At the PBEsol level, Au5 Li1 (space group P-62m, hexagonal) shows a c33 of 192.3 GPa, a c44 of 23.66 GPa, a VRH Poisson's ratio of 0.405, a longitudinal acoustic velocity (polycrystalline average) of 3.252 km s⁻¹, a v_t (polycrystal) of 1.302 km s⁻¹ and a Debye temperature from elastic wave velocities of 172.7 K.

At the HSE06 level, Zr3NbCN3 (space group P4/mmm) shows a c33 of 621.5 GPa, a c44 of 136.2 GPa, a VRH Poisson's ratio of 0.245, a longitudinal acoustic velocity (polycrystalline average) of 8.311 km s⁻¹, a v_t (polycrystal) of 4.829 km s⁻¹ and a Debye temperature from elastic wave velocities of 702.5 K.

According to PBEsol, Au2Pb5 (space group R-3m) has a c33 of 62.16 GPa, a c44 of 16.44 GPa, a VRH Poisson's ratio of 0.431, a longitudinal acoustic velocity (polycrystalline average) of 2.380 km s⁻¹, a v_t (polycrystal) of 0.829 km s⁻¹ and a Debye temperature from elastic wave velocities of 91.94 K.

According to r²SCAN, Ca2 H1 P1 (space group P4/nmm, tetragonal) has a c33 of 157.1 GPa, a c44 of 32.41 GPa, a VRH Poisson's ratio of 0.219, a longitudinal acoustic velocity (polycrystalline average) of 6.575 km s⁻¹, a v_t (polycrystal) of 3.942 km s⁻¹ and a Debye temperature from elastic wave velocities of 486.9 K.

According to PBEsol, Co2 Ni1 Si2 (space group R3m, rhombohedral) has a c33 of 322.7 GPa, a c44 of 81.41 GPa, a VRH Poisson's ratio of 0.332, a longitudinal acoustic velocity (polycrystalline average) of 6.771 km s⁻¹, a v_t (polycrystal) of 3.398 km s⁻¹ and a Debye temperature from elastic wave velocities of 517.4 K.

At the PBEsol level, Co1 Ta1 V1 (space group P4/nbm, tetragonal) shows a c33 of 377.1 GPa, a c44 of 66.45 GPa, a VRH Poisson's ratio of 0.355, a longitudinal acoustic velocity (polycrystalline average) of 5.289 km s⁻¹, a v_t (polycrystal) of 2.505 km s⁻¹ and a Debye temperature from elastic wave velocities of 350.4 K.

At the r²SCAN level, Mg3Pt2In2 (space group R-3m) shows a c33 of 151.8 GPa, a c44 of 27.70 GPa, a VRH Poisson's ratio of 0.364, a longitudinal acoustic velocity (polycrystalline average) of 3.969 km s⁻¹, a v_t (polycrystal) of 1.836 km s⁻¹ and a Debye temperature from elastic wave velocities of 230.0 K.

According to HSE06, Ni5GaP (space group P4/mmm) has a c33 of 318.4 GPa, a c44 of 107.3 GPa, a VRH Poisson's ratio of 0.289, a longitudinal acoustic velocity (polycrystalline average) of 6.351 km s⁻¹, a v_t (polycrystal) of 3.462 km s⁻¹ and a Debye temperature from elastic wave velocities of 513.4 K.